Q: What does r²SCAN give for Te_As-Vac_As in CuAu-type In0.5Ga0.5As (In and Ga in alternate (001) planes (the real alloy is mostly random), charge +2, atom: Te with 2 Ga at 2.71 to 2.75 Å and 2 In at 2.83 to 2.93 Å, part of the defect)?
A: The net Bader charge on Te in the ground state is -0.54 e.

Task: estimate the r²SCAN result for Vac_Te-Vac_Te in cadmium(II) telluride (CdTe) (q = 0).
Answer: average Bader charge of 2 Te atoms 5.1 Å from the defect center -0.60 e, average Bader charge of 2 Te atoms 5.4 Å from the defect center -0.60 e, Bader charge of one Cd atom 5.6 Å from the defect center 0.57 e, Bader charge of one Te atom 6.4 Å from the defect center -0.60 e and average Bader charge of 2 Te atoms 6.8 Å from the defect center -0.61 e